When BaSr₂ZrAl₂O₉ (space group P3̄m1, no. 164) (+1% isotropic strain within the (0001) plane) is calculated with HSE06, the DOS near E_F (about ±0.4 eV) is 0.457 states/eV per atom, the strain-induced change in total energy is 2.443 meV per atom and the average in-plane stress (tensile positive) is 3.032 GPa.
We ran LDA on TaSi (tantalum silicide) (space group P6̄m2, no. 187) (in the TaAs lattice) and found that its DOS near E_F (about ±0.2 eV) is 1.104 states/eV per atom and its Fermi velocity averaged over the Fermi surface is 2.926 10⁵ m/s.
When Co₆Zn₃SiGe₂ (space group Cmmm, no. 65) is calculated with r²SCAN, the E_f is -0.06 eV/atom.
We ran HSE06 on Ca₂ZnO₃ (calcium zinc oxide) (space group P3̄m1, no. 164) and found that its volume per atom is 12.3 A^3/atom.